| formula | space group | case | method | remark | result |
|---|---|---|---|---|---|
| Ba-doped antipolar orthorhombic Pbca Hf$_{0.5}$Zr$_{0.5}$O$_2$ with 9.38% Ba on the cation sites and 4.69% charge-compensating O vacancies on the O sites | - | fully relaxed Zr$_{15}$Hf$_{14}$Ba$_3$O$_{61}$ supercell, one special quasi-random structure | r²SCAN+rVV10 | not checked against measurements | shortest edge of the pseudocubic cell 5.069 Å; middle edge of the pseudocubic cell 5.146 Å; longest edge of the pseudocubic cell 5.286 Å |
| aluminum–krypton neutral-atom pair in isolation | - | energetically most favorable electronic state identified | scalar-relativistic r²SCAN | - | highest occupied orbital energy (0.2 Å apart) -4.32 eV; highest occupied orbital energy (0.25 Å apart) -4.27 eV; highest occupied orbital energy (0.3 Å apart) -3.76 eV; highest occupied orbital energy (0.35 Å apart) -4.15 eV; highest occupied orbital energy (0.4 Å apart) -3.33 eV; highest occupied orbital energy (0.45 Å apart) -2.70 eV |
| gas-phase reaction InH2(nPr) → InH2 + nPr | - | - | a collision-limit estimate on ωB97M(2)//PBE0-D3(BJ) | not checked against measurements | log10 of an upper bound on the high-pressure rate constant in s⁻¹ (200 °C) -9.9; log10 of an upper bound on the high-pressure rate constant in s⁻¹ (300 °C) -4.9; log10 of an upper bound on the high-pressure rate constant in s⁻¹ (400 °C) -1.5 |
| La/Sc co-doped Hf$_{0.5}$Zr$_{0.5}$O$_2$ (3.12/3.12 cat.%, antipolar o-phase, Pbca) with 1.56% of its O sites vacant for charge balance | - | fully relaxed Hf$_{15}$Zr$_{15}$LaScO$_{63}$ supercell, one special quasi-random structure | LDA | not checked against measurements | theoretical band gap (counting any defect levels) 3.65 eV |
| gaseous Cu(NH3)⁺ | - | singlet, cation of: amminecopper | ωB97X-D3(BJ) | - | Cu-N distance 1.959 Å |
| the reaction IrCp(CO)2* → IrCp(CO)* + CO* on Ir(211) | - | - | r²SCAN+rVV10//rev-vdW-DF2 | the same calculation in rev-vdW-DF2 missed its lab check; it probably has a faster way to split | energy of the transition state relative to the gas-phase reactant -5.45 eV |
| amorphous 2:2:1 indium-gallium-zinc oxide | - | Ga atom (bonded to 4 O; 3.73 Å from the defect) at interstitial H (charge +1; as a hydroxyl; nearest metals Ga at 2.4 Å, In at 2.5 Å, Ga at 2.5 Å, Zn at 2.6 Å and Ga at 2.9 Å) | HSE06 on r²SCAN geometries | such values missed their lab check; a learned potential made the glass | quadrupole coupling C_Q of ⁷¹Ga 18.4 MHz |
| polar orthorhombic (Pca21) HfO2 with Sr on 3.12% of the cation sites and compensating vacancies on 1.56% of the O sites | - | (001) film at -2% biaxial strain, one quasi-random Hf31SrO63 cell, uniform polarization reversal through the tetragonal structure | r²SCAN+rVV10 | not checked against measurements; the tetragonal structure is distorted | switching barrier 80.1 meV per formula unit; energy of the reversed state relative to the start, with the dopants left in place 38.5 meV per formula unit; spontaneous polarization (half the charge switched along c) 55.0 μC/cm² |
| gaseous CH3N(CH3)CH2C(CH3)O | - | partial pressure 10 Pa in 100 Pa of N$_2$ | unimolecular rate theory on r²SCAN-D4//PBE0-D3(BJ) | the same calculation in ωB97M-V missed its lab check on main-group rates; faster routes may be missing | log10 of an upper bound on the total one-step unimolecular decomposition rate in s⁻¹ (100 °C) -16.1; log10 of an upper bound on the total one-step unimolecular decomposition rate in s⁻¹ (200 °C) -8.4; log10 of an upper bound on the total one-step unimolecular decomposition rate in s⁻¹ (300 °C) -3.4; log10 of an upper bound on the total one-step unimolecular decomposition rate in s⁻¹ (400 °C) 0.0; temperature at which an upper bound on the total one-step unimolecular decomposition rate reaches 0.01 s⁻¹ 340 °C |
| fluorinated wurtzite ZnO (10$\bar{1}$0) surface with an F coverage of 11.9 nm⁻² | - | reaction Zn* + F* + NH3(g) → Zn(NH2)* + HF(g) at a top Zn atom (originally bonded to 4 F and 1 O), surface unit cell of 1.34 nm² | rev-vdW-DF2//r²SCAN+rVV10 | not checked against measurements; the surface is metastable, as it has a lower form | reaction energy of the ligand's uptake -0.13 eV |
| LuNi$_4$B | P6/mmm, hexagonal | (0001) surface orientation, in-plane transport direction orthogonal to [11$\bar{2}$0], no grain boundaries, purely diffuse surface scattering | r²SCAN + a Boltzmann size-effect model | not checked against measurements; its bulk resistivity comes from a calculation that missed its lab check | square-wire resistivity at 295 K (5 nm wide) 71.6 μΩ cm; square-wire resistivity at 295 K (10 nm wide) 48.6 μΩ cm; square-wire resistivity at 295 K (20 nm wide) 36.9 μΩ cm |
| gas-phase dissociative electron attachment e⁻ + Ni(MeCp)2 → Ni(MeCp) + MeCp⁻ | - | - | ωB97M-V//ωB97X-D3(BJ) | not checked against measurements | thermochemical threshold energy at 0 K 1.81 eV |
| scandium trialuminide | Pm$\bar{3}$m, cubic | free-standing (100) slab, 1.02 nm thick,, 5 atomic layers, Al-terminated on both sides, ordered H adlayer of 6 atoms/nm² on the top surface | PBEsol on rescaled r²SCAN geometries | not checked against measurements | adsorption energy per H atom (against ½ H2, negative if bound, without zero-point energy) -0.07 eV |
| wurtzite Al$_{0.67}$Sc$_{0.33}$N(0001) capacitor with short-circuited Al(111) electrodes | - | 8 cation planes thick, ordered alloy with zigzag chains of the rarer cation, fcc Al strained to fit the film, abrupt single-domain model, with 2/3 N added for each outermost cation at its top interface, polarized toward the top interface | TASK on r²SCAN+rVV10 geometries | not checked against measurements; an electrode reconstructed; an electrode reconstructed in the reference capacitor | shift of the top interface's electron barrier from the stoichiometric interface's -0.19 eV |
| clean c-TaN(100) with a distorted structure | - | N atom (bonded to 2 C and Si, and to Ta of the surface) of intact adsorbed SiMe3(NMe2), coverage 0.65 × 10¹⁴ cm⁻² | r²SCAN+rVV10 | the thin slab distorts; the surface is metastable, as it has a lower form; at best metastable, as a reacted form is lower | bond length N-C 1.49 Å; bond length N-Si 1.82 Å; bond length N-Ta (to the surface) 2.46 Å; height above the adsorbate-free surface's top heavy atom 1.8 Å |
| Rh | Fm-3m | free-standing 0.76 nm thick (100) film, 4 atomic layers | PBEsol + non-self-consistent spin-orbit coupling on rescaled r²SCAN geometries | functionals differ widely on its moments | density of states at the Fermi level 2.18 states/(eV atom) |
| amorphous AlF3 | - | ligand transfer F* + Hhfac → hfac* + HF, which hands hfac to a top Al atom (originally bonded to 5 F), 1.39 nm² cell | r²SCAN+rVV10 | not checked against measurements; one site of one small amorphous model; the product has a lower form | reaction energy (from the separated reactants to the separated products) 0.33 eV; desorption energy of the gaseous product 0.52 eV |
| anatase TiO2 with 1 In for Ti and 1 V for Ti in 8 formula units | - | lowest arrangement found, stress-free, space group Cmm2, the ideal anatase cell's axes a ≤ b | r²SCAN+rVV10 | not checked against measurements | lattice constant a 3.699 Å; lattice constant b 3.806 Å; lattice constant c 10.060 Å; volume per formula unit 35.41 Å³ |
| antipolar orthorhombic (Pbca) ZrO2 with Fe on 18.8% of the cation sites and compensating vacancies on 4.69% of the O sites | - | stress-free, one quasi-random Zr26Fe6O61 cell | r²SCAN+rVV10 | not checked against measurements | energy relative to the polar Pca21 phase -11.3 meV per formula unit |
| AlFI(ads) → AlF(ads) + I(ads) on Al-terminated Al$_3$Ti(110) | - | - | harmonic transition-state theory on r²SCAN+rVV10//rev-vdW-DF2 | the same calculation in rev-vdW-DF2 missed its lab check on barriers | log10 of the forward rate constant in s⁻¹ (200 °C) 10.2; log10 of the forward rate constant in s⁻¹ (300 °C) 10.7; log10 of the forward rate constant in s⁻¹ (400 °C) 11.0; log10 of the backward rate constant in s⁻¹ (300 °C, per site at unit coverages) 12.7 |
| nickel monoaluminide | Pm$\bar{3}$m, cubic | random distribution of aluminum vacancies, defect-to-lattice-site ratio 6.1:100, corresponding to 12% of the aluminum positions | PBEsol | - | density 6.03 g/cm³; volume change from the perfect crystal with as many sites (uncertain by 0.5 points or more) -2.9 % |
| free-standing monolayer 1H-MoS$_2$ with a 21.8°, S-S-bonded 5-7 tilt boundary and one adsorbed Ga atom | - | adsorption geometry, 120-atom sheet under periodic boundary conditions | r²SCAN+rVV10 | the cell has a second, opposite boundary; the spin state depends on the k-mesh | highest filled level relative to the vacuum (on the atom's side) -5.32 eV; lowest empty level relative to the vacuum (on the atom's side) -5.26 eV |
| amorphous SiO$_2$ with 4.1 OH groups/nm² | - | Hf atom (in Br2Hf; bonded to 2 Br, and to 2 O of the surface) of the adsorbed product of the step O-H* + O-HfBr3* → (O)2HfBr2* + HBr (earlier: HfBr4 binds at O-H and loses Br as HBr), coverage 0.69 × 10¹⁴ cm⁻² | PBEsol ΔSCF on r²SCAN+rVV10 geometries | not checked against measurements; one small patch, and a learned potential made the glass; the surface is metastable, as it has a lower form; the product may have lower forms; less sure for a transition metal in a compound | core-level Hf 4f7/2 binding-energy shift (relative to Hf bonded to 4 Br in gaseous HfBr4) -0.72 eV |
| WOCl2 adsorbed on W(110) | - | - | detailed balance with unit sticking on optB88-vdW//rev-vdW-DF2 | the same calculation in rev-vdW-DF2 missed its lab check on binding energies; some starts fell apart, so it may be short-lived | log10 of the desorption rate constant in s⁻¹ (200 °C) -35.0; log10 of the desorption rate constant in s⁻¹ (300 °C) -25.7; log10 of the desorption rate constant in s⁻¹ (400 °C) -19.2 |